1. TiSiO4 in I-4m2: HSE calculated smallest direct gap 4.039 eV
2. NaLuBi2O6 in R3: r2SCAN+D3(BJ)-ATM calculated smallest direct gap 1.156 eV